ordered Cd₀.₅Hg₀.₅S₀.₇₅Se₀.₂₅ (Amm2, No. 38) / GGA-PBEsol / volume 25.9 Å³/atom
ordered In₀.₄Ga₀.₂Al₀.₄Sb (I4̄m2, No. 119) / GGA-PBEsol (remark: doubtful: the gap is so narrow that the bands may be inverted) / hole mass (harmonic mean over directions) 0.058 m_e